PBE0-D3(BJ) run on gaseous V(NtBu)(NEt2)3 finished: r_min(V–N), centre to ligand = 1.630 Å, upper end of the range of central V to ligand N distances = 1.875 Å, q(V) of the central atom, IAO = 1.22 e, q(V) of the central atom from Bader analysis = 2.02 e